DFT results

Q: What does GGA-PBEsol give for tetragonal BaGaSbF (100) (P4/nmm, #129) (7.2 Å thick)?
A: The workfunction is 3.06 eV.

Q: What does GGA-PBEsol give for iron incorporated on the manganese sublattice in triclinic MnSnF<sub>6</sub> (P-1, #2) (1 out of 4)?
A: The computed ε(lowest unoccupied) − ε(highest occupied) is 0.000 eV.

Task: estimate the r²SCAN result for a sheet of HfZr2S3Se3 (remark: doubtful).
Answer: ionisation energy 6.16 eV

Task: estimate the GGA-PBEsol result for a neutral P vacancy (site 1 of 3) in Ga7P3AsSb3 (P1) (42-atom cell, from the pure elements) (remark: doubtful: it relaxed to a cell whose proportions differ from the given one's by over 8%).
Answer: defect formation energy 2.94 eV

Task: estimate the r²SCAN result for hexagonal Sc<sub>2</sub>Cu<sub>3</sub>AgAl<sub>6</sub> (P-6m2, #187).
Answer: mean density of states in a window of roughly ±0.4 eV centred on E<sub>F</sub> 0.279 states/eV per atom and ΔH<sub>mix</sub> relative to ScCu<sub>2</sub>Al<sub>3</sub> (P6/mmm) and ScAg<sub>2</sub>Al<sub>3</sub> (P6/mmm) 8.579 meV per atom

Task: estimate the GGA-PBEsol result for orthorhombic Au<sub>2</sub>InSn (100) (Pmmn, #59) (8.5 Å thick).
Answer: surface energy per unit area 0.84 J/m2

Task: estimate the GGA-PBEsol result for a neutral silicon-on-molybdenum antisite in tetragonal MoNi<sub>2</sub>Si<sub>2</sub> (P4/mbm, #127) (supercell size: 30 atoms).
Answer: mean density of states in a window of roughly ±0.4 eV centred on E<sub>F</sub> 0.310 states/eV per atom

Task: estimate the N12 result for tetragonal TaRuAu (110) (I4mm, #107) (9.3 Å thick).
Answer: surface energy per unit area 2.10 J/m2